Formula & Symmetry & Case & Functional & Calculated smallest direct gap [eV] \\
\hline
BeZnS$_{2}$ & P$\bar{4}$m2, No. 115 & -1.2% strain applied along the [100] axis & HSEsol & 4.024 \\
Sc2AlN3 & Immm & - & DFT-LDA & 1.501 \\